r2SCAN+rVV10 gives a two-dimensional crystal of ZrS2 (zirconium(IV) sulfide) (uniaxial strain of +4% parallel to the shortest primitive vector, no Poisson relaxation) a calculated band gap of 1.66 eV. HSE06@PBE gives LiTlCl3 (space group Fm-3m) (remark: doubtful: differences from other cells or methods may come from unequal k-meshes, smearings or other settings) a calculated band gap of 1.43 eV. GW (G0W0@LDA) gives wurtzite aluminium nitride (-1% isotropic strain within the (0001) plane) a calculated band gap of 5.89 eV. As measured, unstrained AlN (P63mc) has a band gap of 6.02 eV. GW (G0W0@PBE) gives cubic perovskite potassium lead tribromide a calculated band gap of 2.48 eV.